{"formula": "H_i near the SiO2/Si0.5Ge0.5(001) interface, Si0.5Ge0.5 strained to Si", "case": "on the a-SiO2 side, 1.1 Å from interface 2, bonds to Si: 2 at charge +1, 1 at charge -1", "xc": "r2SCAN", "remark": "one site in one model; one charge is only metastable; its rebonding leaves an atom further out short of a bond; its depth differs with its charge; the same calculation in HSE06 missed its lab check", "+1/0 CTL relative to the Si0.5Ge0.5 VBM [eV]": -0.14}
{"formula": "homogeneous gas-phase step Rh(Me-amd)(CO)2 + CH3 ⟶ Rh(CH3NC(CH2)NCH3)(CO)2 + CH4, with Me-amd = N,N'-dimethylacetamidinate", "case": "Me-amd: N,N'-dimethylacetamidinate", "xc": "transition-state theory with Eckart tunneling on r2SCAN-D4//ωB97X-D3(BJ)", "remark": "not checked against measurements", "log10(k_∞/cm³ molecule⁻¹ s⁻¹) at 100 °C": -16.5, "log10(k_∞/cm³ molecule⁻¹ s⁻¹) at 200 °C": -16.0, "log10(k_∞/cm³ molecule⁻¹ s⁻¹) at 300 °C": -15.6, "log10(k_∞/cm³ molecule⁻¹ s⁻¹) at 400 °C": -15.3}
{"formula": "bixbyite In2O3", "case": "Ag incorporated on the In sublattice, charge +1, spin 1/2, on the In site with 6 O at a mean 2.18 Å, about Ci symmetry, nucleus: In with 6 O at 2.12 to 2.26 Å, 3.37 Å from the atom with the most spin, mean of 2 alike", "xc": "r2SCAN on HSE06 geometries", "net unpaired spin inside the atomic Voronoi polyhedron [electrons]": -0.002}
{"formula": "Ti–O bond cleavage in Ti(OH)3-OTi(OH)3 (a cluster model of TiO2) by F⁻ in aqueous solution", "case": "1 M etchant, 6 more waters treated explicitly, bond from the metal to the incoming group forms first", "xc": "ωB97M-V/C-PCM//B3LYP-D4", "remark": "this method missed its lab check; the metal has fewer neighbors than in many solids, so may react far more easily than its film; the metal may hold too few waters; ωB97M-V's barriers on metals are below measured ones; forms with a further bridge, which can be much lower, were left out", "ΔG‡ at 25 °C (maximum rise in G from the reactants or any prior minimum) [kJ mol⁻¹]": 37.6, "log10 of the Eyring rate constant per bond (s⁻¹) at 25 °C and 1 M etchant": 6.2}
{"formula": "single In atom adsorbed on Zn(0001)", "xc": "RPBE", "remark": "the same calculation in r2SCAN+rVV10 missed its lab check on barriers", "adatom migration barrier for hopping in the most favourable direction [eV]": 0.013}
{"formula": "lone Al adatom on the H-terminated 4H-SiC(0001) surface, one H per top-layer Si", "xc": "r2SCAN+rVV10", "remark": "this method missed its lab check on metal adatoms; may depend on the cell and k-mesh", "E_ad, free-atom reference (negative for exothermic adsorption) [eV]": -0.305}
{"formula": "Si-O hydrolysis step in acidic wet etching of SiO2 (modeled by the Si(OH)F2-OSiH3 cluster) with aqueous H3O⁺", "case": "6 added explicit waters, c(etchant) = 1 mol/L, along the associative path", "xc": "r2SCAN-D4/SMD//B3LYP-D4", "remark": "this method missed its lab check; in ωB97M-V/SMD it lies below a neighboring minimum, so is no barrier from that side; probably too high, as the hydronium must stay beside the bond", "TS4 Gibbs energy ΔG referenced to the separate reactants at 25 °C (Si–O bond rupture) [kJ mol⁻¹]": 50.3}
{"formula": "α-quartz SiO2(10-10) with 7.6 vicinal silanols per nm², after replacing 5.3 OH per nm² by F", "case": "1.31 nm^2 surface supercell", "xc": "r2SCAN+rVV10", "q_Si from Bader analysis before modification, averaged over surface Si that will bond to 1 added F [e]": 3.35, "mean net atomic charge (Bader) after modification, surface Si with 1 added F neighbors [e]": 3.37, "mean d(Si–O) of intact back bonds, pre-modification, surface Si receiving 1 added F [Å]": 1.617, "mean bond distance from surface Si carrying 1 added F to its back-bonded O neighbors, intact bonds, after modification [Å]": 1.609}
{"formula": "the reaction RuO4* → RuO3* + O* on Ru/Si-terminated CsCl-type RuSi(110) precovered with 12.3 O per nm²", "case": "0.97 nm² cell", "xc": "RPBE//rev-vdW-DF2", "remark": "the layer has a lower arrangement that the search missed; the barrier may be too high, as the path starts above the reactants' lowest state; the surface itself rearranges; the layer rearranges into a higher form than its reference, and a lower one may exist; the search may have missed a lower arrangement of the layer; may include a further rebuilding of the surface; an earlier saddle may be higher", "TS energy shift, covered minus clean surface, gas-referenced [eV]": 0.90}
{"formula": "gaseous Ga(CF3)2", "case": "name: bis(trifluoromethyl)gallium", "xc": "binary-encounter-Bethe (BEB) theory on G0W0 levels//ωB97X-D3(BJ)", "remark": "not checked against measurements", "peak position of the electron-impact ionization cross section [eV]": 113}
{"formula": "the aqueous cleavage of the Si-H bond of SiH(GeH3)2-H (a cluster model of SiGe) by NH2O⁻", "case": "3 further explicit waters, etchant at 1 mol/L, associative path", "xc": "B3LYP-D4/C-PCM", "remark": "this method missed its lab check", "increase in Gibbs energy at 25 °C across the pair of points setting the barrier in ωB97M-V [kJ mol⁻¹]": 83.8}
{"formula": "orthorhombic Hf0.5Zr0.5O2 between W(001) electrodes with 6.0 more O per nm²", "case": "added N atom (bonded to 4 W at 1.93 to 2.20 Å; in the electrode's outer plane that the polarization points towards) at N on O's site (in the electrode's outer plane that the polarization points towards) in a stack", "xc": "LAK ΔSCF on r2SCAN geometries", "remark": "atoms' shifts narrowly missed their lab check; one small model of the interface; the stack has a lower, rebuilt form; includes a wider rearrangement of the stack; atoms move off their sites; the oxide's binding energies are probably too high", "N 1s XPS peak position in binding energy (E_F = 0, calibrated to one measured peak) [eV]": 397.41}
{"formula": "zinc incorporated on nickel sites at the Σ9 symmetric tilt GB (plane (221), rotation axis [1-10]) in CsCl-type NiAl", "case": "areal solute density 1.35 atoms/nm²", "xc": "LAK + Landauer transport", "remark": "the same calculation in r2SCAN missed its lab check on pure metals' clean boundaries; a lower structure may exist; may not be converged", "change in specific resistance relative to the clean grain boundary [fΩ m²]": -0.070, "RA [fΩ m²]": 1.11, "average probability of electron reflection [%]": 54.0, "specific Landauer conductance (per unit area) [×10¹⁵ S/m²]": 0.4872}
{"formula": "amorphous In-Ga-Zn oxide (In:Ga:Zn = 1:1:4)", "case": "O atom (bonded to 2 In and 2 Zn; 3.70 Å from the defect) at interstitial H (charge +1; as a hydroxyl; nearest metals Zn at 2.4 Å, Zn at 2.5 Å, Zn at 2.5 Å, Zn at 2.7 Å and In at 3.2 Å)", "xc": "HSE06 on r2SCAN geometries", "remark": "such values missed their lab check; a learned potential made the glass", "oxygen-17 quadrupolar coupling C_Q [MHz]": -2.93}
{"formula": "Si-N cleavage reaction in silicon nitride wet etching by aqueous OH⁻ (model cluster Si(NH2)2F-NHSiH3)", "case": "6 added explicit waters, c(etchant) = 1 mol/L, along the associative path", "xc": "ωB97M-V/SMD//B3LYP-D4", "remark": "this method missed its lab check; ωB97M-V's Si-N barriers are far below those from measured etch rates", "ΔG‡ at 25 °C (maximum rise in G from the reactants or any prior minimum) [kJ mol⁻¹]": 44.9, "log10 of the Eyring rate constant per bond (s⁻¹) at 25 °C and 1 M etchant": 4.9, "log_10 of the per-bond second-order Eyring rate constant (M⁻¹ s⁻¹) at 25 °C in the dilute limit": 4.9}
{"formula": "fragmentation of surface-bound CoH(PF3)4 into CoH(PF3)3 and PF3 adsorbates on Si-terminated CoSi2(111) after preadsorption of 8.1 × 10¹⁴ H atoms/cm²", "case": "cell cross-section 1.49 nm^2", "xc": "harmonic transition-state theory on optB88-vdW//rev-vdW-DF2", "remark": "the same calculation in rev-vdW-DF2 missed its lab check on clean surfaces' barriers; the layer has a lower arrangement that the search missed; only an estimate, as no saddle converged; may be too fast, as any rise to the separated fragments isn't counted", "decadic logarithm of the forward rate coefficient in s⁻¹ at 200 °C": -4.3, "decadic logarithm of the forward rate coefficient in s⁻¹ at 300 °C": -1.4, "decadic logarithm of the forward rate coefficient in s⁻¹ at 400 °C": 0.6, "log₁₀ of the reaction probability per gas-surface collision at 300 °C, without blocking by the layer": -10.4}